## monoclinic HfO2 in P21/c, interstitial N next to interstitial N, charge +1, spin 1/2, about C1 symmetry, nucleus: Hf with 7 O at 2.08 to 2.30 Å and 1 N at 2.39 Å, 3.27 Å from the atom with the most spin
PBEsol on HSE06 geometries results
remark: this charge is never the stable one; the isotropic part lacks core polarization
¹⁷⁷Hf isotropic hyperfine parameter a_iso: -4.21 MHz
b(¹⁷⁷Hf) in A∥ = a + 2b: 1.55 MHz